Calculated properties

FeGa2GeO6 [C2/c, monoclinic]
functional: r2SCAN+U
average Bader volume of Fe: 9.4 Å³
average Bader volume of Ga: 8.6 Å³
average Bader volume of Ge: 6.1 Å³
average Bader volume of O: 12.4 Å³

LiAl2(OH)6Br layered double hydroxide
functional: r2SCAN+rVV10
electron effective mass: 0.50 mₑ

Ag5AuSn [C2/c, monoclinic]
functional: r2SCAN
Bader partial charge averaged over Ag sites: 0.01 e
Bader partial charge averaged over Au sites: -0.41 e
Bader partial charge averaged over Sn sites: 0.36 e

SnSbP [Cm, monoclinic]
functional: r2SCAN+rVV10
unscreened Drude plasma energy: 3.30 eV
minimum unscreened ħω_p over polarizations: 2.32 eV
lowest bulk plasmon energy: 15.39 eV
solar absorptance αs (opaque): 40 %
daylight transmission at 10 nm thickness: 16 %
spectral width of the hyperbolic regime: 0.00 eV

AgMnAuO4 [Imma, orthorhombic]
functional: r2SCAN+U
second-order elastic constant C44: 23.1 GPa
second-order elastic constant C55: 47.2 GPa
second-order elastic constant C66: 10.5 GPa

Tl2ZnGeCl6 [R-3, rhombohedral]
functional: HSE06
calculated min. direct gap: 3.57 eV
calculated band gap with SOC: 2.90 eV
calculated minimum direct band gap with spin-orbit coupling: 3.56 eV

Ba2NpVO6 [Fm-3m, cubic]
functional: r2SCAN
average volume per atom: 14.5 A^3/atom

Ta5Mo4Zn [P4/mmm, tetragonal]
functional: r2SCAN
real part of the dielectric function at 633 nm: 0.29
dielectric loss factor ε″ at 633 nm wavelength: 26